Simulation summary

HSE06 + SOC predicts that Al$_{x}$Ga$_{1-x}$As (x = 0.875)/ZnSe on a (110) Ge substrate (remark: this method failed a lab check: barrier for electrons) has a CBO (ZnSe − Al$_{0.875}$Ga$_{0.125}$As) of -0.222 eV.
HSE06 + SOC gives AlSb/In0.625Ga0.375As on InAs(001) a CBO (In$_{0.625}$Ga$_{0.375}$As − AlSb) of -1.318 eV, a VBO (AlSb − In$_{0.625}$Ga$_{0.375}$As) of 0.096 eV, a calculated energy gap of AlSb of 1.419 eV and a calculated energy gap of In$_{0.625}$Ga$_{0.375}$As of 0.197 eV.
r²SCAN+rVV10 with HSE06 band edges gives the Cu(111)/monolayer α-In$_{2}$Se$_{3}$ (tetrahedral In down) contact (remark: this method failed a lab check: a barrier's change between two contacts, against spectra) an n-type SBH of 0.289 eV and a p-type SBH of 1.248 eV.
r²SCAN+rVV10 gives the HfSiS/monolayer WSe$_{2}$ contact a work of adhesion W$_{adh}$ for rigid separation of 0.303 J m⁻², an equilibrium interlayer distance d$_{eq}$ of 3.427 Å, a contact work function of 4.696 eV and a change in E$_{vac}$ after adding the 2D layer of 0.033 eV.
r²SCAN+rVV10 predicts that B2 HoHg(110) on monoclinic Ni$_{3}$Sn$_{4}$(001) has an ideal work of separation (W$_{sep}$) of 2.27 J m⁻², a shortest interfacial contact distance of 2.47 Å and a contact potential difference (CPD) of -0.68 eV.
r²SCAN+rVV10 with HSE06 band edges predicts that the Ti$_{3}$C$_{2}$Cl$_{2}$/monolayer Sb$_{2}$Te$_{3}$ contact (remark: this method failed a lab check: a barrier's change between two contacts, against spectra) has an n-type SBH of 0.146 eV and a p-type SBH of 0.588 eV.
DFT (r2SCAN) predicts that BiGa/amorphous SiO$_{2}$ (remark: a learned potential made the glass) has a Φ$_{m}$,eff of 4.207 eV, a work function of the separated electrode of 4.171 eV and a work of adhesion W$_{ad}$ for rigid separation of 0.062 J m⁻².
hybrid DFT (HSE06) gives O_i at the NiSi(212)/Si(001) interface (1.69×10¹⁴ per cm²) (remark: another sort of site lies lower; an idealized interface; the same calculation in r2SCAN failed its lab check) an electron Schottky barrier height shift, doped minus undoped of -0.05 eV.
r²SCAN+rVV10 predicts that the Os(0001)–baddeleyite-type ZrO$_{2}$(001) interface has an interlayer distance at the interface of 1.86 Å.
r²SCAN+rVV10 with HSE06 band edges predicts that the Sb(0001)–ZnWO$_{4}$(010) interface has an n-type SBH of 0.71 eV.
DFT (r2SCAN) gives TaSi/amorphous ZrO$_{2}$ (remark: a learned potential made the glass) a work function of the separated electrode of 4.270 eV and a work of adhesion W$_{ad}$ for rigid separation of 2.040 J m⁻².
DFT (r2SCAN) gives the Si/amorphous Pr$_{0.6}$Al$_{0.4}$O$_{1.5}$ interface (remark: a learned potential made the glass; this method failed its lab check) a mass density of the insulator of 5.242 g/cm³ and an ε$_{∞}$ of the gate dielectric of 3.567.